Computed values

CCSD(T)//ωB97X-D3(BJ) gives gaseous Ga(SiH3) (name: (silyl)gallium) (remark: not checked against measurements) a vertical ionization energy of 7.76 eV, an adiabatic ionization energy of 7.45 eV, a vertical electron affinity of 0.54 eV, an adiabatic electron affinity of 0.62 eV and an anion vertical detachment energy of 0.66 eV.

r2SCAN+rVV10 gives orthorhombic Pca2₁ HfO2 ((011) film with ε_xx = ε_yy = +1% in the film plane, monodomain, index 1 for the long axis, index 3 for the polarization direction relative to fluorite) (remark: not checked against measurements) a piezoelectric constant d33,f of a clamped film (along its normal) of -1.95 pm/V.

r2SCAN+rVV10 gives the reaction P-O + H2O → P-OH + H-O of one molecule with one P-O bond in Si28B6P4O75 glass (a borophosphosilicate with Si, B and P in the atomic proportions 14:3:2) (single site picked for low TS energy, d(P–O) = 1.58 Å, attacked P coordination 4 O, leaving O coordination 1 P + 1 Si, ∠P–O–Si = 131°) (remark: not checked against measurements; the glass is a bond-switching model; other bonds change too) an energy of the molecule beside the bond before it reacts (relative to the free gas and the empty glass) of -0.59 eV.

BEEF-vdW on rescaled rev-vdW-DF2 geometries gives Sb placed in a single Ti vacancy 1.3 Å below the γ-TiAl(110) surface with Al termination (planes indexed using the cell with four atoms) (remark: the same calculation in rev-vdW-DF2 missed its lab check on pure metals) a substitution energy (Sb taken from gaseous SbH3 minus 3/2 H2, Ti returned to solid Ti) of -1.23 eV and a segregation energy (from the like site 4.2 Å deep, negative if this site is favored) of -1.00 eV.

r2SCAN+rVV10 gives a C atom (in C12H33HfN4; bonded to 3 H and C; C-C 1.53 Å; one of 3 alike) of reacted Hf(NEtMe)4 (turned into C12H33HfN4 (with H from the slab, on O)) on amorphous SiO2 with 4.1 OH groups/nm² (surface coverage 0.69 nm⁻²) (remark: one small patch, and a learned potential made the glass; the surface is metastable, as it has a lower form; other products may be lower) a bond length C-H of 1.09 Å and a height above the adsorbate-free surface's top heavy atom of 3.1 Å.

r2SCAN ΔSCF on r2SCAN+rVV10 geometries predicts that an F atom (bonded to C; F-C 1.33 Å; one of 3 alike) of intact adsorbed hexafluoroacetylacetone (enol) on bare amorphous InGaZnO4 (coverage 0.86 per nm²) (remark: not checked against measurements; one small patch, and a learned potential made the glass; at best metastable, as a reacted form is lower; a bond of the surface opens) has a core-level F 1s binding-energy shift (relative to F bonded to C in gaseous Hhfac, 1.34 Å from its heavy neighbour) of -0.28 eV, an initial-state part of the F 1s shift (relative to F bonded to C in gaseous Hhfac, 1.34 Å from its heavy neighbour) of 0.50 eV and a final-state (screening) part of the F 1s shift (relative to F bonded to C in gaseous Hhfac, 1.34 Å from its heavy neighbour) of -0.78 eV.

ωB97M-V/SMD//B3LYP-D4 gives the fourth transition state in the aqueous cleavage of the Si-N bond of Si(NH2)2-NH in the ring Si(NH2)2NH(SiH2NH)2 (a cluster model of silicon nitride) by HF (3 further explicit waters, etchant at 1 mol/L, associative path; at this point: Si-N breaks) a Si-N Wiberg bond order (bond to the leaving group) of 0.20, an intrinsic atomic orbital charge on the central Si of 1.81 e and an intrinsic atomic orbital charge on the leaving N of -0.99 e.

r2SCAN+rVV10//rev-vdW-DF2 predicts that SiF3* on Ir(111) (remark: the same calculation in rev-vdW-DF2 missed its lab check) has a formation energy (against HF(g), SiH4(g) and H2(g)) of -5.64 eV.